Computed values

Crystal	System	Method	Remark	Result
diamond(100)-(2×1), with one H on each dimer atom, after adsorbing 1.0 O per nm²	periodic surface cell, 1.01 nm² in area	r2SCAN+rVV10	a rebuilt layer, which a real surface needn't reach; from a provisional projection	back-bond strength as mean ICOHP before modification, C–C bonds that stay intact at surface C bonding to 1 added O -10.65 eV; post-modification mean ICOHP of surviving C-C back bonds at surface C bonded to 1 added O -10.80 eV
(000-1) face of 4H-SiC with one H on each top C atom, after adsorbing 2.0 O atoms per nm²	periodic surface cell, 0.98 nm² in area	r2SCAN+rVV10	a rebuilt layer, which a real surface needn't reach; from a provisional projection; on the hexagonally stacked one of this polytype's two terraces	mean ICOHP of the intact Si–C back bonds before modification, for surface Si bonded to 1 O of the added atoms -7.16 eV; mean ICOHP of the intact Si–C back bonds after modification, for surface Si bonded to 1 added O -7.57 eV